Calculated properties

transition-state theory on rev-vdW-DF2//r2SCAN+rVV10 run on bare (100) face of TiN, reaction RuCp2 → C10H9Ru* + H* (by C-H scission, with the H going to the surface's N; RuCp2 = bis(cyclopentadienyl)ruthenium) at a full inhibitor layer of trimethoxy(propyl)silane (bound by Si(nPr)(OMe)3 → SiC5H13O2* + CH3O*; 1.7 per nm²), lateral cell area 1.78 nm², under 10 Pa of gas (remark: not checked against measurements; with estimated vibrations) finished: log10 of the rate constant of the reaction from the adsorbed state in s⁻¹ (250 °C) = -5.8
r2SCAN on r2SCAN+rVV10 geometries run on OSG (SiCOH) with a Si-CH2-Si to Si-O-Si ratio of 1:3 (Si32C16O48H32 cell), one NH3 molecule, lowest-energy interstitial site of one cell, centre 2.35 Å from the nearest pristine host atom, shortest contact with the host H···O 2.16 Å (remark: not checked against measurements; the glass is a bond-switching model) finished: solution energy (from the free gas, negative if bound) = -0.30 eV
DFT (r2SCAN) run on elemental silicon, Au_Si-H_i, charge -2, C3v symmetry, atom: the defect's H, with 1 Au as neighbours finished: on-site force constant (stiffest axis, with all other atoms held) = 13.9 eV/Å², on-site force constant (middle axis, with all other atoms held) = 0.90 eV/Å², on-site force constant (softest axis, with all other atoms held) = 0.87 eV/Å², harmonic zero-point energy with H less that with D = 53 meV
r2SCAN+rVV10 run on SnMe(NMe2)3 adsorbed on α-cristobalite SiO2(101) with 4.9 single silanols per nm², non-dissociative adsorption, θ = 0.61 nm⁻² (remark: this method missed its lab check) finished: adsorption energy (negative if bound) = -1.43 eV
r2SCAN+rVV10 on rescaled rev-vdW-DF2 geometries run on one I atom filling a single Si vacancy in the top atomic layer of the Si-terminated (10-12) facet of TaSi2, iodine relaxes away from the ideal site (remark: the same calculation in rev-vdW-DF2 missed its lab check on pure metals) finished: substitution energy (I taken from gaseous HI minus ½ H2, Si returned to solid Si) = -1.08 eV, segregation energy (from the like site 4.2 Å deep, negative if this site is favored) = -5.08 eV
PW6B95-D3(BJ)//ωB97X-D3(BJ) run on gas-phase reaction TiBr4 + H2O2 → Ti(OOH)Br3 + HBr (remark: the same calculation in ωB97M-V missed its lab check on activation energies) finished: activation enthalpy at 298 K (from separated reactants, singlet path) = 18.9 kJ/mol
r2SCAN with HSE06 band edges run on bixbyite indium sesquioxide (Ia-3, no. 206), Ag_In center, Wyckoff position 24d, coordinated by 6 O at an average distance of 2.19 Å (remark: less sure for a partly filled d or f shell; the host's gap may be too narrow) finished: transition level above valence band (+1/0) = 1.17 eV, transition level below conduction band (+1/0) = 1.43 eV, transition level above valence band (0/-1) = 2.22 eV, transition level below conduction band (0/-1) = 0.38 eV
DFT (LDA) run on Mg-substituted polar orthorhombic Hf0.5Zr0.5O2 with Mg on 3.12% of cation sites and 1.56% of the O sites vacant to compensate it, (111) film, equibiaxial strain -1%, one SQS realization (Zr16Hf15MgO63), lowest unconstrained path found for polarization switching in 32 f.u. (remark: not checked against measurements) finished: switching barrier = 35.8 meV per formula unit